## In4Ge5Se4Br2 (space group R-3m), element: Ge
r2SCAN, with a core hole results
average Ge 3d5/2 core-electron binding energy (CEBE) in the core-hole approach: 29.47 eV
site-to-site spread in Ge 3d5/2 binding energy (max − min): 2.16 eV